Computed values

bare β-Si3N4 (0001) surface, surface N atom (bonded to 2 Si, and to Zn of the adsorbate; 0.2 Å below the adsorbate-free surface's top heavy atom; N-Si 1.63 to 1.74 Å, N-adsorbate Zn 2.17 Å) beside reacted ZnEt2 (split into C2H5Zn (on N and Si) and C2H5 (on Si)), surface coverage 0.67 nm⁻² by r2SCAN on r2SCAN+rVV10 geometries (remark: the surface is metastable, as it has a lower form; other products may be lower) → Bader charge of N (ground state) -2.11 e, Bader charge of N (with the core hole, counting its charge) -1.63 e